Calculated properties

According to LDA, TiMoAl₆ [P4/mmm] (+1% axial strain in the [001] direction) (remark: doubtful: it includes the strain energy of another functional's geometry) has an energy relative to the unstrained cell of 4.525 meV/atom.
According to r²SCAN, Li₈S₃O [Pm-3m] ((001) plane strained biaxially by +0.75%) has a theoretical smallest direct gap of 3.541 eV.
According to GGA-PBE, La₂Ge [P6₃/mmc] has a density of states within about 0.2 eV of the Fermi level of 1.415 states/eV per atom.
At the MACE-MPA-0 (machine-learned potential) level, InGaAlP₃ [P3m1] shows a volume of 22.7 Å³ per atom.
According to MACE-MPA-0 (machine-learned potential), CuMn4FeS8 [F-43m] has a bulk modulus of 66 GPa.
According to GFN1-xTB (tight binding), Ti₃SeS₂ [Cm] has a density of states within about 0.2 eV of the Fermi level of 1.994 states/eV per atom.
At the HSE06 level, KLaSn₂O₆ [Pmm2] shows a theoretical band gap of 2.69 eV.
At the HSE06 level, an atomically thin sheet of ScGe₂SbS₅ (remark: doubtful: the run may have ended in a false, metastable or unconverged electronic or spin state) shows an electron affinity of 5.50 eV.
At the r²SCAN level, Th₂PdAu₃ [P-6m2] shows a density of states within about 0.2 eV of the Fermi level of 0.708 states/eV per atom.
According to SevenNet-0 (machine-learned potential), scandium orthoaluminate [R3m] has a bulk modulus of 189 GPa. In the lab, ScAlO3 (orthorhombic perovskite, Pnma) shows a bulk modulus of 218 GPa (298 K).
According to r²SCAN, YSc₂In₃N₆ [I4mm] has a volume of 12.6 Å³ per atom.
At the EAM (force field) level, Fe₂PtNi [Cmmm] shows a lowest optical phonon at the zone centre (negative if imaginary) of 89.62 cm⁻¹.
According to BLYP, MnTi2O4 [Fd-3m] (+1% uniaxial strain along [110]) has a density of states within about 0.4 eV of the Fermi level of 0.557 states/eV per atom, a spin polarisation near the Fermi level of -39.34 % and a largest spin moment on one atom of 4.055 μB.
According to PET-OMAD-S (machine-learned potential), InAl₂P₃ [Imm2] has a volume of 21.9 Å³ per atom.
At the GGA-PBEsol level, Al4N3P [P-43m] shows a shear modulus (Hill average) of 82.04 GPa, a Young's modulus (Hill average) of 209.3 GPa, an elastic constant C11 of 223.9 GPa, an elastic constant C12 of 121.0 GPa, an elastic constant C44 of 112.1 GPa and a Poisson's ratio (Hill average) of 0.275.
At the GGA-PBE level, Mg₂ZnSTe₂ [P3m1] shows a theoretical smallest direct gap of 0.577 eV.
At the revPBE level, HfZr₂O₆ [I4/mmm] shows a theoretical band gap of 3.43 eV.
At the Stillinger-Weber (force field) level, HgZn3S2Te2 [P3m1] (-1.5% biaxial strain in the (0001) plane, other dimensions held) shows an energy relative to the unstrained cell of 8.428 meV/atom and a mean in-plane stress, positive in tension of -3.771 GPa.
According to RPBE, Ba₃GeTe₄ [Pm-3m] has an electron effective mass of 0.16 electron masses.
According to RPBE, LiAgFeTe₂ [C2/m] (remark: not the ground state) has a density of states within about 0.2 eV of the Fermi level of 0.734 states/eV per atom, a spin polarisation near the Fermi level of -62.61 % and a largest spin moment on one atom of 2.813 μB.
According to GGA-PBE, La₂NiAlO₆ [P4/mmm] has a density of states within about 0.2 eV of the Fermi level of 0.193 states/eV per atom.
According to GGA-PBE, BaSnZr₂O₆ [Amm2] has an electron effective mass of 0.71 electron masses.
At the MACE-MPA-0 (machine-learned potential) level, CdPbS₂ [P-4m2] shows a formation energy of -0.46 eV per atom.
According to r²SCAN, GeSc₂Se₂Te₂ [Imm2] has a hole mass (harmonic mean over directions) of 0.157 m_e.
At the MACE-MPA-0 (machine-learned potential) level, Ta₄NbCr₃C₄ [Pm] shows a volume of 12.5 Å³ per atom.
At the LDA level, InGaAl₂O₆ [Cm] shows a theoretical smallest direct gap of 2.833 eV.
At the LDA level, SnGeSiN₄ [P2₁/m] ((001) plane strained biaxially by -2%) shows a volume of 12.5 Å³ per atom.
At the GFN1-xTB (tight binding) level, Ga5P4As [Imm2] (on the lattice of Al5P4As) shows a shear modulus (Hill average) of 40.18 GPa and a Young's modulus (Hill average) of 104.6 GPa.
At the GLLB-SC level, an atomically thin sheet of InAl₂GaSe₆ (+3.6% in-plane biaxial strain) shows a hole mass (harmonic mean over directions) of 0.648 m_e.
According to GGA-PBE, CsSrBr3 [Pnma] (+2% biaxial strain in the (001) plane) (remark: doubtful) has a hole mass (harmonic mean over directions) of 4.180 m_e.
According to GGA-PBE, CoAgSn₂ [Pmn2₁] has a formation energy of 0.11 eV per atom.
At the GGA-PBEsol level, ordered Ge₀.₂₅Si₀.₇₅ [Cm] (-0.75% axial strain in the [100] direction) shows a hole mass (harmonic mean over directions) of 0.199 m_e, an energy relative to the unstrained cell of 0.528 meV/atom and a uniaxial stress, positive in tension of -1.099 GPa.